First-principles data

| formula | space group | functional | Pugh's ductility index (B/G) | longitudinal wave velocity [km s⁻¹] | transverse elastic wave velocity v_t [km s⁻¹] | average sound velocity [km s⁻¹] | Debye temperature T_D [K] | κ_ph,min [W m⁻¹ K⁻¹] |
|---|---|---|---|---|---|---|---|---|
| Ba5Ta2O9Cl2 | P63/mmc | r2SCAN | 2.57 | 3.92 | 1.98 | 2.23 | 239 | 0.57 |